DFT results

We ran r²SCAN+D3(BJ) on Y2Rh2Zn (010) (space group Immm) (11.6 Å thick) and found that its surface energy is 1.80 J/m².
When CaCuSn (10-10) (space group P-62m) (19.1 Å thick) is calculated with optB88-vdW (remark: doubtful: it includes the strain energy of another functional's geometry), the surface energy is 1.13 J/m².
When a neutral Bi-on-Ca antisite (site 2 of 2) in Ca8BiSb5 (space group I-4) (28-atom cell) is calculated with DFT (PBEsol), the density of states within about 0.4 eV of the Fermi level is 0.530 states/eV per atom.
When La2ScZn (110) (space group P4mm) (5.0 Å thick) is calculated with r²SCAN+SOC, the density of states within about 0.2 eV of the Fermi level is 1.202 states/eV per atom.